Calculated properties

Formula, Space group, System, Method, Result
GeSn2N4, No. 160, -, PET-OMat-S (machine-learned potential), bulk modulus B 167 GPa
spinel ZnGa2O4, Fd-3m, "Cd substituting for Ga, 1 in 8", GGA-PBE, a-axis length 8.532 Å; average of the 6 shortest interatomic distances from the doping site 2.219 Å; atomic volume change ΔΩ/Ω_0 2.929 %